First-principles data

r2SCAN on HSE06 geometries run on 4H-SiC in P63mc, B on Si's site next to O on C's site, 4H polytype, charge 0, spin 1/2, on the hexagonal site of C and the quasi-cubic site of Si, about Cs symmetry, nucleus: C with 4 Si at 1.88 to 1.92 Å, 4.41 Å from the atom with the most spin (remark: in a test radical the isotropic part was over 25% off the all-electron value) finished: carbon-13 contact hyperfine coupling = 29.1 MHz, anisotropic ¹³C HFC A_aniso (A∥ = A_iso + 2A_aniso) = 1.25 MHz